## the Σ3 (77-2)/(1 1 10)[1-10] asymmetric tilt grain boundary in bcc W
r2SCAN meta-GGA results
min. W-W interatomic distance, d_min: 2.51 Å